decomposition of chemisorbed or physisorbed CH3I to surface-bound CH3 and I on Co/Si-terminated CoSi(100)
functional: r2SCAN+rVV10//rev-vdW-DF2
remark: the same calculation in rev-vdW-DF2 missed its lab check; the slab's lower magnetic state isn't used
barrier height from the adsorbed reactant to the transition state: 0.58 eV
apparent activation energy relative to the gas-phase reactant: -0.57 eV

the reaction SiCl3F* → SiCl2F* + Cl* on Si-terminated PtSi(011) (axes b < a < c)
functional: RPBE//rev-vdW-DF2
remark: the reactant is unbound in this method, so this means little
barrier height from the adsorbed reactant to the transition state: 0.66 eV

SiCl3(a) → SiCl2(a) + Cl(a) on the Mo(321) facet
functional: rev-vdW-DF2
remark: this method missed its lab check; a reactant or product has no intact minimum; further bonds break past the saddle
barrier height from the adsorbed reactant to the transition state: 0.07 eV

cyclo[C(CH2CH3)CH2CH2CH2CH]* → cyclo[C(CH2CH3)CH2CH2CHCH]* + H* on Co(0001)
functional: r2SCAN+rVV10//rev-vdW-DF2
remark: the same calculation in rev-vdW-DF2 missed its lab check
barrier height from the adsorbed reactant to the transition state: 0.50 eV
apparent activation energy relative to the gas-phase reactant: -0.81 eV

reaction Mo(N(CH3)2)4* → Mo(CH3NCH2)(N(CH3)2)3* + H* on Si-terminated tetragonal MoSi2(112)
functional: rev-vdW-DF2
remark: this method missed its lab check
barrier height from the adsorbed reactant to the transition state: 1.23 eV
apparent activation energy relative to the gas-phase reactant: -0.47 eV

CCHCHCCHO(a) → CCHCHCCO(a) + H(a) on the Rh(211) facet
functional: r2SCAN+rVV10//rev-vdW-DF2
remark: the same calculation in rev-vdW-DF2 missed its lab check; the slab's lower magnetic state isn't used
barrier height from the adsorbed reactant to the transition state: 0.80 eV

the reaction CH3OH* → CH2OH* + H* on Si-terminated CoSi2(111)
functional: optB88-vdW//rev-vdW-DF2
remark: the same calculation in rev-vdW-DF2 missed its lab check
barrier height from the adsorbed reactant to the transition state: 1.47 eV
apparent activation energy relative to the gas-phase reactant: 0.91 eV

the reaction CHCCHCC* → CHCC* + CHC* on Al/Co-terminated CoAl(110)
functional: RPBE//rev-vdW-DF2
barrier height from the adsorbed reactant to the transition state: 1.71 eV

the reaction COOH* → CO* + OH* on Al/Ni-terminated NiAl(110)
functional: rev-vdW-DF2
remark: this method missed its lab check
barrier height from the adsorbed reactant to the transition state: 0.50 eV

the reaction AlH(Cp)* → AlH* + (Cp)* on Al/Rh-terminated RhAl(110)
functional: rev-vdW-DF2
remark: this method missed its lab check
barrier height from the adsorbed reactant to the transition state: 0.27 eV

ZnCl2(a) → ZnCl(a) + Cl(a) on the Ni(111) facet
functional: r2SCAN+rVV10//rev-vdW-DF2
remark: the same calculation in rev-vdW-DF2 missed its lab check
barrier height from the adsorbed reactant to the transition state: 0.03 eV
apparent activation energy relative to the gas-phase reactant: -2.04 eV

reaction Nb(CH3NCH2)(N(CH3)2)4* → Nb(N(CH3)2)4* + CH3NCH2* on Si-terminated NbSi2(10-12)
functional: r2SCAN+rVV10//rev-vdW-DF2
remark: the same calculation in rev-vdW-DF2 missed its lab check; the barrier may be far too high, as the path may not begin at the reactant's lowest pose
barrier height from the adsorbed reactant to the transition state: 0.64 eV

SiHOC(CF3)(CHC(CF3)(O))* → hfac* + SiH* on Ru(0001), hfac: hexafluoroacetylacetonate
functional: RPBE//rev-vdW-DF2
barrier height from the adsorbed reactant to the transition state: 0.35 eV

reaction Al(CH3CH(CH2)CH3)(iPr-amd)* → Al(CH3CH(CH2)CH3)* + iPr-amd* on Al-terminated θ-CuAl2(001), iPr-amd: N,N'-diisopropylacetamidinate
functional: r2SCAN+rVV10//rev-vdW-DF2
remark: the same calculation in rev-vdW-DF2 missed its lab check; the saddle has no imaginary mode on a rigid slab; DFT didn't follow the whole path
barrier height from the adsorbed reactant to the transition state: 1.04 eV

bond cleavage in MoO(NH)Cl2* yielding MoO(NH)Cl* and Cl* on the Mo/N-terminated (001) facet of β-phase Mo2N
functional: RPBE//rev-vdW-DF2
remark: the program warned about an electronic state
barrier height from the adsorbed reactant to the transition state: 0.34 eV

the reaction CH3NH* → CH3N* + H* on W(110)
functional: rev-vdW-DF2
remark: this method missed its lab check
barrier height from the adsorbed reactant to the transition state: 0.41 eV